Computed values

| Formula | Case | Method | Remark | Result |
|---|---|---|---|---|
| the reaction Rh(cod)(Cp)* → Rh(cod)* + (Cp)* on Rh(211) precovered with 7.9 NH per nm² | 1.78 nm² cell, cod: 1,5-cyclooctadiene | rev-vdW-DF2 | this method missed its lab check on clean surfaces' barriers | activation energy (Ea) relative to the adsorbed reactant state 2.10 eV; apparent activation energy relative to the gas-phase reactant 1.09 eV |
| *SiH₄ → *SiH₃ + *H on Ru(101̄5) predosed with oxygen to 8.9 atoms nm⁻² | supercell area of 1.35 nm² | optB88-vdW//rev-vdW-DF2 | the same calculation in rev-vdW-DF2 missed its lab check on clean surfaces' barriers; the layer rearranges into a higher form than its reference, and a lower one may exist; it may split as it lands; the search may have missed a lower arrangement of the layer; the saddle is mainly another motion than the bond's breaking | activation energy (Ea) relative to the adsorbed reactant state 0.10 eV |